Simulation summary

crystal	symmetry	system	theory	remark	result
AsKZn	P6̄m2, no. 187	silicon dopant on an arsenic site, 1 out of 12	HSE06 hybrid DFT	-	calculated largest spacing between adjacent energy levels near the Fermi level 0.988 eV; calculated energy gap between occupied and unoccupied states 0.000 eV
C₂La₂N₄O	C2/c, no. 15	calcium dopant on a lanthanum site, 1 out of 8	r2SCAN meta-GGA	-	calculated largest spacing between adjacent energy levels near the Fermi level 3.796 eV; calculated energy gap between occupied and unoccupied states 0.000 eV
Sr2Cu2SSeF2	P4mm	neutral F vacancy, 32-atom cell	r2SCAN meta-GGA	-	calculated largest spacing between adjacent energy levels near the Fermi level 0.638 eV; calculated energy gap between occupied and unoccupied states 0.398 eV
As₁₆Cd₇Mn	C2, no. 5	intermediate pair	r2SCAN meta-GGA	-	calculated largest spacing between adjacent energy levels near the Fermi level 0.555 eV; calculated energy gap between occupied and unoccupied states 0.555 eV
Hg2Zn3Se5	Cm	Fe substituting for Zn (site 1 of 3), 1 in 9	HSE06 hybrid DFT	-	calculated largest spacing between adjacent energy levels near the Fermi level 0.747 eV; calculated energy gap between occupied and unoccupied states 0.747 eV; net μ_spin per cell 4 μ_B; largest single-site spin moment (m_max) 3.550 μ_B
Cs₂H₆LiMn	P3̄, no. 147	neutral interstitial manganese, supercell of 30 atoms	DFT (PBEsol)	doubtful	calculated largest spacing between adjacent energy levels near the Fermi level 0.301 eV
silicon(IV) sulfide	P2₁/c, no. 14	vanadium dopant on a silicon site, 1 out of 12	DD-PBE0	-	calculated largest spacing between adjacent energy levels near the Fermi level 2.919 eV; calculated energy gap between occupied and unoccupied states 2.919 eV; net μ_spin per cell 1 μ_B; largest single-site spin moment (m_max) 1.013 μ_B
I₆LaNa₂Tl	R3, no. 146	-	HSE06 hybrid DFT	-	calculated largest spacing between adjacent energy levels near the Fermi level 3.901 eV; calculated energy gap between occupied and unoccupied states 3.901 eV